First-principles data

transition state 2 for aqueous-phase rupture of the Sc–O bond by HF plus H$_{3}$O⁺ in a Sc(OH)F(H$_{2}$O)-OSc(OH)$_{2}$(H$_{2}$O) cluster representing Sc$_{2}$O$_{3}$ (3 further explicit waters, etchant at 1 mol/L, its parts already together, a path on which the metal first binds the new group; at this point: Sc-O breaks) was studied in B3LYP-D4/C-PCM, where its imaginary frequency magnitude equals 94 cm^-1.
Within DD-PBE0 on HSE06 geometries, the $\mathrm{Al_{Si}}$-$\mathrm{V_{O}}$ associate in zircon (ZrSiO$_{4}$) (charge 0, spin 1/2, about Cs symmetry, nucleus: O with 1 Si at 1.63 Å and 2 Zr at 2.07 to 2.28 Å, 5.51 Å from the atom with the most spin) is found to have a ¹⁷O Fermi contact term of -11.0 MHz, a ¹⁷O anisotropic hfi parameter (A∥ − a)/2 of -0.86 MHz, a ¹⁷O quadrupole coupling constant of -2.99 MHz and a site spin magnetisation (Voronoi-cell integration) of 0.006 electrons.
The $\mathrm{Na_{Zn}}$-$\mathrm{Si_{Zn}}$ associate in ZnO (zinc oxide) (lowest-energy structure taken separately for each charge) was studied in DD-r²SCAN (remark: not checked against measurements), where its minimum eigenvalue of the elastic dipole tensor P(q = +1), electron chemical potential at the VBM (positive for a defect that expands the host) equals 0.9 eV, its elastic dipole P$_{mid}$ (intermediate eigenvalue, positive for outward expansion of the crystal), charge +1, E$_{F}$ = VBM equals 2.7 eV and its P$_{1}$ in the +1 charge state for E$_{F}$ = E$_{v}$ (elastic dipole principal values ordered P$_{1}$ ≥ P$_{2}$ ≥ P$_{3}$, positive for dilatation of the crystal) equals 5.0 eV.
The etch step (*Si)3Si• + CHF3(g) → (*Si)3SiF + CHF2(g) (the dangling bond taking F from CHF3) on Si(111) with one F bonded to every outermost Si atom (1.15 nm² slab cell) was studied in RPBE//r²SCAN+rVV10 (remark: r2SCAN+rVV10 missed its lab check on barriers; semilocal DFT tends to lower or remove radicals' barriers), where its reverse barrier from the adsorbed products equals 1.06 eV.
A surface Pd atom (bonded to 9 Pd, and to Cl of the adsorbate; 0.1 Å above the adsorbate-free surface's top heavy atom; one of 3 alike) beside intact adsorbed HfCl4 on bare Pd(111) surface (coverage = 0.95/nm2) was studied in r²SCAN ΔSCF on r²SCAN+rVV10 geometries (remark: its lab check passed, but had no case like this), where its binding energy of the Pd 3d5/2 photoemission line (zero at the Fermi level, calibrated using one measured line) equals 335.14 eV, its binding energy offset of the palladium 3d5/2 photoemission peak from the substrate's own peak equals 0.06 eV, its Pd 3d5/2 core-level shift excluding final-state screening, relative to the same line of the substrate equals -0.06 eV and its relaxation contribution to the Pd 3d5/2 chemical shift with respect to the substrate peak equals 0.12 eV.
An O atom (bonded to 2 In and 1 Ga at 1.78 to 2.14 Å) in In-Ga-O in the amorphous phase (In:Ga at. ratio 2:1) (melt-quench model no. 8, without defects) was studied in r2SCAN meta-GGA (remark: such values missed their lab check; a learned potential made the glass), where its electric quadrupole coupling constant C_Q of the O-17 nucleus equals 5.27 MHz and its electric field gradient asymmetry parameter equals 0.32.
gaseous Ti(NHMe)4 (name: tetrakis(methylamido)titanium) was studied in G0W0@ωB97X-D3(BJ)//ωB97X-D3(BJ) (remark: not checked against measurements), where its electron binding energy of occupied level 1, numbered downward from the highest with degenerate levels taken together equals 8.3 eV, its electron binding energy of occupied level 2, numbered downward from the highest with degenerate levels taken together equals 8.6 eV, its electron binding energy of occupied level 3, numbered downward from the highest with degenerate levels taken together equals 9.0 eV, its electron binding energy of occupied level 4, numbered downward from the highest with degenerate levels taken together equals 11.4 eV, its electron binding energy of occupied level 5, numbered downward from the highest with degenerate levels taken together equals 13.7 eV and its electron binding energy of occupied level 6, numbered downward from the highest with degenerate levels taken together equals 14.0 eV.
A C atom (bonded to H and 2 C, and to Ge of the surface) of intact adsorbed MgCp2 on unpassivated germanium (100) in the p(2×2) tilted-dimer structure (coverage = 0.78/nm2) was studied in PBEsol ΔSCF on r²SCAN+rVV10 geometries (remark: not checked against measurements; partly dissociated, with a bond stretched by over 18%), where its carbon 1s core-electron binding energy shift (ΔCEBE) relative to the C site bonded to H, 2 C and Mg in a free magnesocene molecule equals -0.78 eV.
Within DFT-LDA, wurtzite-type GaN with beryllium substituted on 4.17% and germanium on 4.17% of the cation sites (fully relaxed, single Ga$_{44}$Be$_{2}$Ge$_{2}$N$_{48}$ SQS) (remark: not checked against measurements) is found to have an a of 3.137 Å and a lattice constant c of 5.115 Å.
Within PBEsol at r²SCAN's lattice, the $\mathrm{Al_{Y}}$-$\mathrm{F_{O}}$ associate in cubic yttrium oxide (Ia-3) (defect charge -1, C1 point symmetry) (remark: the structure may be metastable in r2SCAN) is found to have an average distance between the defect Al atom and 3 neighboring O atoms of 1.855 Å and an average distance between the defect F atom and 2 neighboring Y atoms of 2.269 Å.
Within PBE0-D3(BJ)/SMD//B3LYP-D4 with no outer waters, the aqueous conversion of [WO2(H2SiO4)(H3SiO4)(OH)(H2O)]²⁻ (distorted octahedral, singlet, ligand bound by 2 O, protonated at O ×5) to [WO2(H2SiO4)(H3SiO4)(OH)]²⁻ (octahedral, singlet, ligand bound by 3 O, protonated at O ×5) (balanced by liquid water; ligand, in any protonation state: silicate) (remark: not checked against measurements) is found to have a standard free energy change ΔG° at 25 °C of -1.2 kJ/mol.
Within r2SCAN meta-GGA, a Ga dangling bond (backed by three N) with added O near the interface of Si3N4 on the polar faces of GaN (0.6 Å into the GaN from interface 1, the Ga face, (0001), of GaN against Si3N4) (remark: one site in one model; shallow levels aren't counted; a lower structure may be missing; the passivant also bonds to other atoms) is found to have a q (E$_{VBM}$ ≤ E$_{F}$ ≤ E$_{CBM}$, GaN) of -1 e.
A $\mathrm{Hg_{Zr}}$ center in baddeleyite (zirconia) (charge -1, spin 1/2, about C1 symmetry, nucleus: Zr with 7 O at 2.01 to 2.33 Å, 4.67 Å from the atom with the most spin) was studied in r²SCAN on HSE06 geometries (remark: this charge is never the stable one; the isotropic part is numerically unsure by about 3 MHz; the isotropic part lacks core polarization; in a test radical the isotropic part was over 25% off the all-electron value), where its a$_{iso}$(⁹¹Zr) equals -13.9 MHz.
Within harmonic transition-state theory on optB88-vdW//rev-vdW-DF2, the CH$_{3}$CH$_{2}$OH* → CH$_{2}$CH$_{2}$OH* + H* step on the (111) facet of Rh precovered with 1.3 hfac per nm² (1.57 nm² cell, hfac: hexafluoroacetylacetonate) (remark: the same calculation in rev-vdW-DF2 missed its lab check on clean surfaces' barriers; any barrier to entering the layer is left out) is found to have a decadic logarithm of the reactive sticking coefficient at 300 °C in the absence of blocking by the layer of -0.1.
Mg→Al substitution (Mg in place of Al) at the Σ3 (112)[1-10] symmetric tilt GB in CsCl-structure RhAl (Γ = 1/0.87 atoms/nm²) was studied in DFT (PBEsol) (remark: not checked against measurements), where its lowest segregation energy, referenced to a substitutional site in bulk RhAl (negative values favour segregation) equals 0.07 eV.
Within optB88-vdW//rev-vdW-DF2, the reaction NH* → H* + N* on Ir(211) precovered with 9.1 NH per nm² (1.09 nm² cell) (remark: the same calculation in rev-vdW-DF2 missed its lab check on clean surfaces' barriers; the layer rearranges into a higher form than its reference, and a lower one may exist; the barrier may be too high, as the path starts above the reactants' lowest state) is found to have an E$_{a}$,rev (from separately adsorbed products) of 0.81 eV.